DFT results

We ran PBEsol on the Σ41 (540)[001] symmetric tilt grain boundary in fcc Ir (remark: the same calculation in r2SCAN missed its lab check) and found that its grain-boundary energy, γ<sub>GB</sub> is 1.714 J/m².
When the Σ9 (114)[1-10] symmetric tilt grain boundary in CsCl-type IrAl is calculated with RPBE (remark: not checked against measurements), the grain-boundary energy, γ<sub>GB</sub> is 1.142 J/m².
We ran r2SCAN on the Σ11 (113)[1-10] symmetric tilt grain boundary in bcc W (remark: this method missed its lab check) and found that its grain-boundary energy, γ<sub>GB</sub> is 2.600 J/m² and its BFV (boundary free volume per unit area) is 0.32 Å.
When WSi<sub>2</sub> (C11b), (115)[1-10] symmetric tilt grain boundary is calculated with PBEsol (remark: not checked against measurements), the grain-boundary energy, γ<sub>GB</sub> is 2.088 J/m².